First-principles data

## Rh5GaAl2 (space group Pbam)
r2SCAN results
modulus of the aluminum nuclear quadrupole coupling e²Qq/h: 4.51 MHz
maximum aluminum nuclear quadrupole resonance (NQR) frequency: 1.35 MHz